DFT results

α-cristobalite SiO2(101) with a single-silanol density of 4.9 nm⁻², reaction O-Si(SiCl3)Cl2* + H2O2 → O-Si(SiCl3)Cl(OOH)* + HCl (co-reactant's ligand exchange; following O-H* + Si2Cl6 → O-Si(SiCl3)Cl2* + HCl; the grafted Si is bonded to one O of the surface; SiCl3 = trichlorosilyl), 1.63 nm² cell
functional: rev-vdW-DF2//r2SCAN+rVV10
remark: r2SCAN+rVV10 missed its lab check on barriers
activation energy from the adsorbed state: 0.80 eV
barrier height measured from the separated reactants: 0.17 eV
transition-state energy relative to the adsorbed products: 0.61 eV
overall barrier height including desorption, max(E_j − E_i) over all states i and later states j: 0.80 eV